| Crystal | Symmetry | Case | Functional | E_vac − E_CBM [eV] |
|---|---|---|---|---|
| WTiO4 | P2_12_12, No. 18 | (100) facet, t_film = 4.6 Å | PBEsol | 5.21 |